Compound & System & Method & Remark & Segregation energy from its most stable site in bulk Cu (negative if bound) (most stable site) [eV] \\
\hline
Zn at the Σ11 (332) symmetric tilt boundary about [1$\bar{1}$0] in fcc Cu & solute coverage of 0.83 nm⁻² & DFT (PBEsol) & the same calculation in r2SCAN missed its lab check & -0.14 \\